reaction Ni(CH3N(CH3)CH2C(CH3)O)(dmap)* → Ni(dmap)* + CH3N(CH3)CH2C(CH3)O* on Ni/Si-terminated NiSi(010) (axes b < a < c), dmap: 1-dimethylamino-2-propoxide | harmonic transition-state theory on r2SCAN+rVV10//rev-vdW-DF2 (remark: the same calculation in rev-vdW-DF2 missed its lab check on barriers; the saddle has no imaginary mode on a rigid slab; the surface itself rearranges; an earlier saddle may be higher) | log10 of the rate constant of the forward reaction in s⁻¹ at 200 °C: 9.1 | log10 of the rate constant of the forward reaction in s⁻¹ at 300 °C: 10.0 | log10 of the rate constant of the forward reaction in s⁻¹ at 400 °C: 10.6 | log10 of the reverse rate constant in s⁻¹ at 300 °C, per site at unit coverages: -10.8
elementary step SiH(CH3)3* → SiH(CH3)2* + CH3* on Ru(0001) at an O precoverage of 9.8 nm⁻², 1.02 nm² cell | harmonic transition-state theory on optB88-vdW//rev-vdW-DF2 (remark: the same calculation in rev-vdW-DF2 missed its lab check on clean surfaces' barriers; the barrier may be too high, as the path starts above the reactants' lowest state; the layer rearranges into a higher form than its reference, and a lower one may exist; DFT didn't follow the whole path; may be too fast, as any rise to the separated fragments isn't counted) | log10 of the rate constant of the forward reaction in s⁻¹ at 200 °C: -7.3 | log10 of the rate constant of the forward reaction in s⁻¹ at 300 °C: -4.2 | log10 of the rate constant of the forward reaction in s⁻¹ at 400 °C: -2.0
the reaction Al(C2H5)Cl2* → Al(C2H5)Cl* + Cl* on Al/Cu-terminated θ-CuAl2(101) | harmonic transition-state theory on rev-vdW-DF2 (remark: this method missed its lab check on barriers) | log10 of the rate constant of the forward reaction in s⁻¹ at 200 °C: 12.1 | log10 of the rate constant of the forward reaction in s⁻¹ at 300 °C: 12.3 | log10 of the rate constant of the forward reaction in s⁻¹ at 400 °C: 12.3 | log10 of the reverse rate constant in s⁻¹ at 300 °C, per site at unit coverages: 12.4 | log10 of the reaction probability per incident gas molecule at 300 °C: 0.0
SiH(CH3)3* → Si(CH3)3* + H* on Mo(110) already carrying 2.9 × 10¹⁴ (CH3)3CN/cm², 1.75 nm² cell | harmonic transition-state theory on optB88-vdW//rev-vdW-DF2 (remark: the same calculation in rev-vdW-DF2 missed its lab check on clean surfaces' barriers; the saddle is mainly another motion than the bond's breaking; may be too fast, as any rise to the separated fragments isn't counted) | log10 of the rate constant of the forward reaction in s⁻¹ at 200 °C: 4.3 | log10 of the rate constant of the forward reaction in s⁻¹ at 300 °C: 5.3 | log10 of the rate constant of the forward reaction in s⁻¹ at 400 °C: 6.1
CH2C(O)CHCHCHCH* → CH2C(O)CHCHCHC* + H* on Pt(111) | harmonic transition-state theory on rev-vdW-DF2 (remark: this method missed its lab check on barriers) | log10 of the rate constant of the forward reaction in s⁻¹ at 200 °C: 5.8 | log10 of the rate constant of the forward reaction in s⁻¹ at 300 °C: 7.2 | log10 of the rate constant of the forward reaction in s⁻¹ at 400 °C: 8.1 | log10 of the reverse rate constant in s⁻¹ at 300 °C, per site at unit coverages: 7.0
elementary step CHC(C)N* → CHCC* + N* at the Co/Si-terminated (110) surface of CoSi2 | harmonic transition-state theory on rev-vdW-DF2 (remark: this method missed its lab check on barriers) | log10 of the rate constant of the forward reaction in s⁻¹ at 200 °C: -0.4 | log10 of the rate constant of the forward reaction in s⁻¹ at 300 °C: 2.1 | log10 of the rate constant of the forward reaction in s⁻¹ at 400 °C: 3.8 | log10 of the reverse rate constant in s⁻¹ at 300 °C, per site at unit coverages: 8.2
reaction Hf(N(CH3)2)3(NH2)* → Hf(N(CH3)2)3(NH)* + H* on Hf/N-terminated HfN(100) | harmonic transition-state theory on r2SCAN+rVV10//rev-vdW-DF2 (remark: the same calculation in rev-vdW-DF2 missed its lab check on barriers) | log10 of the rate constant of the forward reaction in s⁻¹ at 200 °C: 1.3 | log10 of the rate constant of the forward reaction in s⁻¹ at 300 °C: 3.4 | log10 of the rate constant of the forward reaction in s⁻¹ at 400 °C: 4.9 | log10 of the reverse rate constant in s⁻¹ at 300 °C, per site at unit coverages: -4.7
*CH2CH2CO + *O → *CHCH2CO + *OH on Ir(100) | harmonic transition-state theory on RPBE//rev-vdW-DF2 | log10 of the forward rate coefficient in s⁻¹ per surface site at 200 °C, for unit coverages of the reactants: 2.1 | log10 of the forward rate coefficient in s⁻¹ per surface site at 300 °C, for unit coverages of the reactants: 3.9 | log10 of the forward rate coefficient in s⁻¹ per surface site at 400 °C, for unit coverages of the reactants: 5.2 | log10 of the reverse rate constant in s⁻¹ at 300 °C, per site at unit coverages: 0.5